{"compound": "pyrite-type NiS₂", "space_group": "#205", "system": "(0 0 1) facet, 5.5 Å film", "method": "PBE", "remark": "doubtful: it includes the strain energy of another functional's geometry", "specific surface energy [J m-2]": 0.23}
{"compound": "ordered W₀.₅Mo₀.₅N", "space_group": "#25", "system": "C_N center (next to 2 Mo and 4 W), 1 in 16", "method": "PBEsol", "substitutional energy [eV]": -0.06}
{"compound": "SnGeSiN₄", "space_group": "#8", "system": "Sb_Sn center, 1 in 4", "method": "vdW-DF2", "computed max. energy gap near EF [eV]": 0.804, "computed HOMO-LUMO gap [eV]": 0.000}
{"compound": "LaRu₂Al₂B (lanthanum ruthenium aluminum boride)", "space_group": "#123", "system": "neutral Va_B center, 24-atom cell", "method": "PBE", "DOS within ~0.4 eV of EF [states/eV per atom]": 0.570}
{"compound": "PdNiSi (palladium nickel silicide)", "space_group": "#189", "system": "(101̄0) facet, 21.2 Å film", "method": "PBE", "specific surface energy [J m-2]": 1.71}
{"compound": "B20 CoSi", "system": "(0 0 1) facet, 4.4 Å film", "method": "PBE", "workfunction [eV]": 4.61, "experimental value": "CoSi (P213): work function 4.87 eV (polycrystal)"}
{"compound": "MgGeO₃ ilmenite", "system": "neutral Va_Mg center, 40-atom cell", "method": "PW91", "net spin magnetization integrated over the cell [μ_B]": 2, "largest single-site spin moment (m_max) [μ_B]": 0.179}
{"compound": "B2 BeCo", "system": "(1 1 0) facet, 7.3 Å film", "method": "PBEsol", "workfunction [eV]": 4.97}